α-cristobalite SiO2(101) with 4.9 single silanols per nm², band of the bend of OH bonded to Si (mixed with the C-C stretch of CH3 bonded to C; the lower in wavenumber of 2 such; 2 modes per cell) at the reacting site after the step O-SiMe3* + SiH2(NEt2)2 → O-SiH2(NEt2)* + SiMe3(NEt2) (earlier: SiMe3(NMe2) binds at O-H and loses NMe2 as HNMe2), 1.6 nm² cell
functional: rev-vdW-DF2
remark: not checked against measurements; the product may have lower forms
infrared intensity (per cell, field normal to the surface): 48 km/mol